We ran r²SCAN on an Ir₃Zn₇(100) slab [#12] (d_slab = 13.3 Å) and found that its density of states within about 0.2 eV of the Fermi level is 0.305 states/eV per atom.
We ran HISS on a TiMn₂Ga₅(100) slab [#139] (d_slab = 3.8 Å) and found that its density of states within about 0.2 eV of the Fermi level is 0.468 states/eV per atom, its spin polarisation near the Fermi level is -35.05 % and its largest spin moment on one atom is 4.231 μB.
When a (100)-cut slab of ScNiC₂ (~8 Å thick, outermost Ni replaced by Co) is calculated with GGA-PBEsol, the density of states within about 0.2 eV of the Fermi level is 0.494 states/eV per atom.
We ran r²SCAN on NbCo [#62] and found that its density of states within about 0.2 eV of the Fermi level is 0.605 states/eV per atom.
We ran r²SCAN on the (101) surface of Co4PdAl5 [P4/mmm] (5.5 Å film) and found that its density of states within about 0.2 eV of the Fermi level is 0.374 states/eV per atom, its spin polarisation near the Fermi level is 2.23 % and its largest spin moment on one atom is 1.787 μB.
When LaScNi₂Si₂ [#164] is calculated with HISS, the density of states within about 0.2 eV of the Fermi level is 0.290 states/eV per atom.
We ran SOGGA on a sheet of PtNb2S4Se2 [C2/m] (1 layer) and found that its density of states within about 0.2 eV of the Fermi level is 0.190 states/eV per atom.
We ran r²SCAN on the (11-20) surface of Ag2PdSn [P-6m2] (9.0 Å film) and found that its density of states within about 0.2 eV of the Fermi level is 0.474 states/eV per atom.
When Ag₂GeTe₃ [#44] is calculated with GGA-PBEsol, the density of states within about 0.2 eV of the Fermi level is 0.208 states/eV per atom, the shear modulus (Hill average) is 13.66 GPa, the Young's modulus (Hill average) is 37.49 GPa, the Poisson's ratio (Hill average) is 0.372, the longitudinal speed of sound in a polycrystal is 3.305 km/s and the transverse speed of sound in a polycrystal is 1.494 km/s.
When an Y₃ZnGa₃Ge₂(10-10) slab [#189] (d_slab = 12.2 Å) is calculated with r²SCAN, the density of states within about 0.2 eV of the Fermi level is 0.341 states/eV per atom.
We ran HSE on a ZrRh₃Zn₂(10-10) slab [#164] (d_slab = 3.8 Å) (remark: doubtful) and found that its density of states within about 0.2 eV of the Fermi level is 0.493 states/eV per atom.
We ran r²SCAN on a Rh₂AgSn₄(10-11) slab [#166] (d_slab = 3.6 Å) and found that its density of states within about 0.2 eV of the Fermi level is 0.647 states/eV per atom.